First-principles data

When a bilayer van der Waals heterostructure of MgCl2 on HfS2 in the antiparallel AbC AcB configuration (stacking notation starts at the bottom, capitals mark anions, common in-plane lattice imposed on the layers) is calculated with LDA (remark: not checked against measurements), the van der Waals gap (distance between facing atomic planes) is 2.930 Å, the change in electrostatic potential from the bottom vacuum to the top vacuum is 117.2 mV, the interlayer shear mode frequency in the rigid-layer approximation is 19.6 1/cm and the ω_LBM (rigid layers) is 39.9 1/cm.